Computed values

gas-phase reaction CH3NCO → CH3N + CO / r²SCAN+rVV10//PBE0-D3(BJ) (remark: not checked against measurements) / reaction enthalpy at 298 K 329.8 kJ/mol
the gas-phase protolysis Ru(C2H5)Cp(CO)2 + CH3OH → Ru(CH3O)Cp(CO)2 + C2H6 / PW6B95-D3(BJ)//ωB97X-D3(BJ) (remark: the same calculation in ωB97M-V missed its lab check on transition metals' reaction enthalpies) / reaction enthalpy at 298 K 6.2 kJ/mol